{"compound": "gas-phase reaction SiMeCl3 + H2O → SiCl3(OH) + CH4", "method": "transition-state theory on CCSD(T)//PBE0-D3(BJ)", "remark": "not checked against measurements; the barrier from the reactants' complex may be much higher", "decadic logarithm of the rate per molecule (s⁻¹) at T = 200 °C with 100 Pa of the co-reactant": -19.4, "decadic logarithm of the rate per molecule (s⁻¹) at T = 300 °C with 100 Pa of the co-reactant": -15.6, "decadic logarithm of the rate per molecule (s⁻¹) at T = 400 °C with 100 Pa of the co-reactant": -12.9}
{"compound": "process CoH2Cl(g) + e⁻ → CoH2(g) + Cl⁺(g) + 2e⁻", "method": "ωB97M-V//ωB97X-D3(BJ)", "remark": "not checked against measurements; a ground state's spin is unsure; a species has a lower, rearranged form", "thermochemical threshold at 0 K [eV]": 15.26}
{"compound": "beta-Si3N4", "space_group": "P63/m", "system": "interstitial C, charge +3, spin 1/2, about Cs symmetry, nucleus: Si with 4 N at 1.70 to 1.87 Å, 2.35 Å from the atom with the most spin, mean of 2 alike", "method": "HSE06", "Voronoi atomic spin population ρ [electrons]": 0.027, "local s-channel spin population (PAW-sphere projection) [electrons]": 0.003, "atomic p spin population ρp (PAW sphere) [electrons]": 0.001, "d contribution to the site's PAW-sphere spin magnetisation [electrons]": 0.010}
{"compound": "the aqueous conversion of [Mn(C2H4O7P2)(H2O)4]²⁻ (octahedral, sextet, ligand bound by 2 phosphoryl O, protonated at alcohol O) to [Mn(C2H5O7P2)(OH)(H2O)2]²⁻ (trigonal bipyramidal, sextet, ligand bound by 2 phosphoryl O, protonated at alcohol O and phosphoryl O)", "system": "balanced by liquid water; ligand, in any protonation state: 1-hydroxyethane-1,1-diphosphonate", "method": "r2SCAN-D4/SMD//B3LYP-D4 with no outer waters", "remark": "not checked against measurements", "change in standard Gibbs free energy at 25 °C [kJ/mol]": 10.2}